Calculated properties

Task: estimate the r2SCAN+rVV10 result for Bi4AlB11S24 (P1).
Answer: E_f -0.47 eV/atom

Task: estimate the HSE06 hybrid DFT result for PbTaSbO6 (P312).
Answer: calculated smallest valence-to-conduction band separation at the same k-point 3.14 eV

Q: What does r2SCAN+rVV10 give for MgAl2Te4 (R-3m)?
A: The E_f is -0.66 eV/atom.

Task: estimate the r2SCAN meta-GGA result for DyOs3B2 (P6/mmm).
Answer: volume 13.3 Å^3/atom

Task: estimate the r2SCAN meta-GGA result for Pr2MgAu4Hg3 (R-3m) (remark: 4f moments left out).
Answer: magnetic moment 0.00 μB per atom

Q: What does r2SCAN meta-GGA give for Ni3InGa2 (P6/mmm)?
A: The magnetic moment is 0.00 μB per atom.

Task: estimate the DFT (PBEsol) result for Li3TmCuO4 (P-1).
Answer: ρ_calc 5.73 g/cm^3

Q: What does DFT (PBEsol) give for AgAlGe (Ama2)?
A: The ρ_calc is 6.63 g/cm^3 and the Fermi-level density of states is 0.37 per eV per atom.

Task: estimate the r2SCAN meta-GGA result for Cs2O2 (Cmce).
Answer: ρ_calc 4.71 g/cm^3, decomposition energy (negative if stable) 12 meV per atom and E_coh 2.89 eV/atom
In experiments on Cs2O2 (Immm), the density is 4.74 g/cm³ (powder, X-ray density).

Task: estimate the DFT (PBE) result for LaTcN2 (P4/mmm).
Answer: calculated band gap Eg 0.00 eV

Q: What does a learned potential, on a structure that the potential relaxed and DFT didn't give for Ti2Be2Ga (Fdd2)?
A: The V_MLIP (MLIP-relaxed geometry, not DFT-relaxed) is 13.06 Å^3/atom, the ΔEf with both energy and relaxation from an ML potential instead of DFT is -0.236 eV/atom and the ΔE_MLIP vs. competing phases (MLIP-relaxed, not DFT-relaxed) is 82 meV per atom.

Q: What does r2SCAN+rVV10 give for CaZr2CF4 (P-3m1)?
A: The minimum plasma energy over polarizations is 0.02 eV, the integrated solar absorptance A_sol of an optically flat surface is 49 %, the localized surface plasmon resonance quality factor −ε1/ε2 at 1550 nm is 2.23, the reflectance R at λ = 1550 nm is 66 % and the difference in %R between polarizations (λ = 1550 nm) is 71 points.